Simulation summary

We ran RPBE ΔSCF on r²SCAN+rVV10 geometries on a surface Rh atom (bonded to 9 Rh, and to 2 C of the adsorbate; 0.2 Å above the adsorbate-free surface's top heavy atom) beside reacted thiophene (rearranged) on pristine rhodium (111) substrate (adsorbed at an areal density of 1.01/nm²) (remark: its lab check passed, but had no case like this; other products may be lower) and found that its Rh 3d5/2 core-electron binding energy (CEBE) from EF on a scale anchored to one measured line is 307.09 eV and its Rh 3d5/2 chemical shift referenced to the substrate's own Rh 3d5/2 line is -0.13 eV.